Computed values

AgO$_{6}$Pd$_{2}$Pt [Cmmm, #65] | MACE-MPA-0 (machine-learned potential) | G$_{H}$ 51.09 GPa | Hill-averaged Young's modulus 138.0 GPa | maximum zone-centre phonon frequency ω$_{max}$ of the modelled cell 574.6 cm⁻¹ | ΔE$_{mix}$ vs. Cmmm Pt$_{3}$AgO$_{6}$ and Cmmm Pd$_{3}$AgO$_{6}$ 0.151 meV per atom | Poisson's ratio (Hill) 0.350 | polycrystalline longitudinal elastic wave velocity v$_{l}$ 5.123 km s⁻¹
PdSc$_{2}$Zn$_{5}$ [P2$_{1}$/m, #11] | HSE06 hybrid DFT | near-Fermi-level density of states (DOS, window half-width ≈ 0.4 eV) 0.362 states/eV per atom
MoPtNi2 [I4/mmm], (100) surface, 5.6 Å film | mBEEF | near-Fermi-level density of states (DOS, window half-width ≈ 0.2 eV) 1.012 states/eV per atom
Cr$_{3}$Ta$_{4}$ [P6/mmm, #191] | HSE06 hybrid DFT | near-Fermi-level density of states (DOS, window half-width ≈ 0.4 eV) 0.545 states/eV per atom
F$_{4}$Ir(100) surface [Fdd2, #43], 11.7 Å thick film | r2SCAN meta-GGA | magnetic moment per atom 0.36 Bohr magnetons per atom
K3NaCu2P2 [Pm], Rb substituting for K (site 2 of 3), 1 in 12 | HSE06 hybrid DFT | computed max. energy gap near E$_{F}$ 1.667 eV | computed HOMO-LUMO gap 1.667 eV
Bi$_{6}$IS$_{11}$ [Cm, #8], two solute atoms far from each other | PBEsol+D3(BJ) (remark: doubtful: it includes the strain energy of another functional's geometry) | E(pair) − E(isolated defects) -0.399 eV
Ga2GeSe [I-42d] | r2SCAN meta-GGA | compression modulus 60 GPa
S$_{2}$SnSr(010) surface [Cm, #8], 11.7 Å thick film | HSE06 hybrid DFT | CBM depth below vacuum 2.07 eV
CeGaO3 [R-3c] | r2SCAN meta-GGA | energy at which optical absorption first reaches 10 per micrometre 4.844 eV | R(589 nm) 13.34 % | refractive index n (λ = 589 nm) 2.151 | extinction coefficient at 589 nm 0.013 | refractive index n (λ = 193 nm) 2.406 | extinction coefficient at 193 nm 0.582
MgZnSe2 [Cm], neutral Se vacancy (site 5 of 8), 32-atom cell | revM11 | computed max. energy gap near E$_{F}$ 6.913 eV | computed HOMO-LUMO gap 6.913 eV
PoTi [P6$_{3}$/mmc, #194] | PBEsol+SOC | near-Fermi-level density of states (DOS, window half-width ≈ 0.4 eV) 0.868 states/eV per atom
Cs$_{2}$NiPt$_{2}$Se$_{4}$ [Fmmm, #69], neutral Cu interstitial (Cu$_{i}$), pure-element reservoirs, 36-atom supercell | HSE06 hybrid DFT (remark: doubtful: it includes the strain energy of another functional's geometry) | ΔE$_{f}$ 2.21 eV
CrPd9Ag2 [P4/mmm], Cd substituting for Pd (site 1 of 4), 1 in 18 | r2SCAN meta-GGA (remark: not the ground state; doubtful) | total spin moment per cell 5.757 μ_B
HfNbCN [P3m1] | DFT (PBEsol) | softest optical mode frequency at q = 0 (negative if unstable) 91.52 cm⁻¹
MgPd$_{4}$Ti$_{2}$Zn [R$\bar{3}$m, #166], neutral Pd antisite on the Mg site (Pd$_{Mg}$), 32-atom host supercell | r2SCAN+SOC | near-Fermi-level density of states (DOS, window half-width ≈ 0.4 eV) 0.789 states/eV per atom
CuSc$_{3}$Si$_{2}$Zn$_{3}$ [P$\bar{6}$2m, #189] | r2SCAN meta-GGA | mean atomic volume 16.2 Å³ per atom
Sr2NiO3Cl [P4/nmm], (100) surface, 5.7 Å film | r2SCAN+rVV10 | near-Fermi-level density of states (DOS, window half-width ≈ 0.2 eV) 0.183 states/eV per atom | spin polarisation near the Fermi level -5.95 % | maximum local spin moment 1.121 μ_B
CHf$_{2}$Sn [R$\bar{3}$m, #166] | DFT (PBEsol) | near-Fermi-level density of states (DOS, window half-width ≈ 0.4 eV) 0.454 states/eV per atom
Sr2OsO6 [P-3], neutral O interstitial, 27-atom cell | HSE06 hybrid DFT | computed max. energy gap near E$_{F}$ 1.268 eV | computed HOMO-LUMO gap 1.268 eV
Au$_{2}$SbSn$_{2}$(010) surface [Cmc2$_{1}$, #36], 12.6 Å thick film | r2SCAN meta-GGA | ⟨d$_{NN}$⟩ 2.736 Å | slab thickness between the outermost nuclei 11.48 Å | shortest interatomic distance 2.684 Å
N$_{6}$Nb$_{5}$Zr [R32, #155], neutral Zr vacancy defect (Vac$_{Zr}$), pure-element reservoirs, 48-atom supercell | HSE06 hybrid DFT (remark: doubtful: it includes the strain energy of another functional's geometry) | ΔE$_{f}$ 3.71 eV
GaIrZr$_{4}$(100) surface [I422, #97], 16.5 Å thick film | optB88-vdW | near-Fermi-level density of states (DOS, window half-width ≈ 0.2 eV) 1.054 states/eV per atom
AgNO$_{3}$ [P2$_{1}$2$_{1}$2, #18], substitutional Cd impurity at the Ag site (Cd$_{Ag}$), sublattice concentration 1/8 | HSE06 hybrid DFT | computed max. energy gap near E$_{F}$ 3.384 eV | computed HOMO-LUMO gap 0.000 eV